Formula, Symmetry, Case, lab value, Theory, Remark, Result
stishovite (silicon dioxide), P4_2/mnm, "(001) face, 9.4 Å film", SiO2 (amorphous): ionisation energy 9.4 eV, r2SCAN+D3(BJ), -, VBM depth below vacuum 7.01 eV
Y2Te3, Fddd, "(001) surface, 19.3 Å film", -, vdW-DF3-opt2, -, E_vac − E_CBM 4.33 eV
wurtzite CdS, P63mc, "Ge substituting for Cd, 1 in 18", -, optPBE-vdW, doubtful: it includes the strain energy of another functional's geometry, substitutional energy 1.33 eV
Sn7Ru3, Im-3m, "Bi_Sn (7-fold site), 1 in 28", -, r2SCAN-L, doubtful: it includes the strain energy of another functional's geometry, substitutional energy 0.32 eV
PtCaAs(110) surface, Pmc2_1, 3.9 Å film, -, EV93, -, E_vac − E_CBM 1.92 eV
AlCoNb, Amm2, "neutral Co_Al (next to 4 Al, 2 Co and 6 Nb), 36-atom cell", -, r2SCAN, -, electronic density of states near the Fermi level (within about 0.4 eV) 1.003 states/eV per atom
Al2ZnPtCa(100) surface, I4mm, 6.2 Å film, -, PBEsol, -, workfunction 3.84 eV
MoZr2Si2, P4/mbm, "neutral V_Si, 30-atom cell, from the pure elements", -, SevenNet-0 (machine-learned potential), -, formation energy E_f 2.84 eV
K2H2VOF5, C2/c, "Mn_V, 1 in 4", -, HSE12s, doubtful: the cell isn't fully relaxed, theoretical largest gap near E_F 3.713 eV; theoretical electronic gap between occupied and empty levels 3.713 eV; total magnetization of the cell 10 μ_B; largest on-site spin moment 3.479 μ_B
ZnPd8Mg2, P4/mmm, "Au_Mg, 25% Au", -, PBEsol, -, electronic density of states near the Fermi level (within about 0.4 eV) 0.789 states/eV per atom
Rh3Ta, -, "(0001)-oriented film, about 11 Å thick", -, HSE06, -, theoretical VBM–CBM gap 0.00 eV
NiSc5Mg4(110) surface, P4/mmm, 9.0 Å film, -, PBEsol, -, E_surf 1.17 J m-2